DFT results

When the Al$_{Si}$-Cl$_{C}$ associate in 4H-silicon carbide (P6$_3$mc) (4H polytype, charge -1, spin 1/2, on the hexagonal site of C and the quasi-cubic site of Si, about C1 symmetry, nucleus: Si with 4 C at 1.88 to 1.90 Å and 1 Si at 2.63 Å, 2.63 Å from the atom with the most spin) is calculated with HSE06 (remark: the isotropic part lacks core polarization), the ²⁹Si Fermi contact term is -14.2 MHz and the anisotropic HF interaction constant b for ²⁹Si (defined by A∥ = a + 2b) is -1.31 MHz.